Calculated properties

formula, symmetry, method, bulk modulus [GPa]
CaRu2P2, I4/mmm, DFT-r2SCAN, 104